When the reaction C=C + HBr → C(Br)-CH of one molecule with one C=C bond in hydrogenated a-C containing 36 atom % H (C96H54 supercell) (at one 1.34 Å bond picked as typical, with the attacked C bonded to 1 H and 2 C, and the double bond's other C to 3 C at angles of 113° and 127° to the bond, before the molecule comes) is calculated with r2SCAN+rVV10 (remark: the glass is a bond-switching model), the q_Bader(attacked C) is 0.06 e and the Bader charge, other C of the double bond is -0.18 e.